Calculated properties

Zr2Ti2BiSb (I4mm), (100) surface, 6.0 Å film | DFT-LDA | density of electronic states g(E) within roughly 0.2 eV on either side of the Fermi level: 1.533 states/eV per atom
tetragonal Zr4IrGa (I422, #97), (100) surface, 9.9 Å thick film | r2SCAN+SOC | density of electronic states g(E) within roughly 0.2 eV on either side of the Fermi level: 1.036 states/eV per atom